Computed values

* a C dangling bond (backed by three Si) near the interface of SiO2 on the polar faces of 4H-SiC, 0.8 Å into the 4H-SiC from interface 2, the C face, (000-1), of 4H-SiC against SiO2, total charge 0, reaction: C• + H2 → C-H + H: HSE06 (remark: one path at one site in one model; the H2 is bound to the site; the released atom ends up bonded, not free; this method missed its lab check) initial-state energy, EIS, with the lone neutral dangling bond and H2 in the gas phase as the energy zero 1.14 eV, final-state energy, EFS, with the bare neutral dangling bond and H2 in the gas phase as the energy zero 0.16 eV, reaction energy ΔEr with non-interacting reactants and non-interacting products 0.19 eV
* Ge dangling bond back-bonded to three O atoms near the GeO2/Ge(001) interface, 3.7 Å into the amorphous GeO2 from interface 2, total charge 0, reaction: Ge• + H2 → Ge-H + H: RPBE (remark: one path at one site in one model; not checked against measurements) initial-state energy, EIS, with the lone neutral dangling bond and H2 in the gas phase as the energy zero 0.08 eV, energy of the transition state with respect to the neutral dangling bond plus free H2 1.64 eV, final-state energy, EFS, with the bare neutral dangling bond and H2 in the gas phase as the energy zero 1.46 eV, reaction energy ΔEr with non-interacting reactants and non-interacting products 1.36 eV
* dangling bond on a Si atom bound to one O and two other Si atoms in the vicinity of the interface of HfO2-capped nitrided SiO2 on Si(001), 0.4 Å into the Si from interface 1, the upper (001) face of Si against SiO2, total charge 0, reaction: Si• + H2 → Si-H + H: r2SCAN+rVV10 (remark: one path at one site in one model; the released atom ends up bonded, not free; the same calculation in HSE06 missed its lab check) initial-state energy, EIS, with the lone neutral dangling bond and H2 in the gas phase as the energy zero -0.04 eV, energy of the transition state with respect to the neutral dangling bond plus free H2 0.79 eV, reaction energy ΔEr with non-interacting reactants and non-interacting products 1.00 eV
* O_3≡Si• defect near the SiO2/Si(001) interface (model 2), 2.6 Å into the amorphous SiO2 from interface 1, total charge 0, reaction: Si• + H2 → Si-H + H: HISS (remark: one path at one site in one model; the reactants have a lower arrangement; the same calculation in HSE06 missed its lab check) initial-state energy, EIS, with the lone neutral dangling bond and H2 in the gas phase as the energy zero 0.25 eV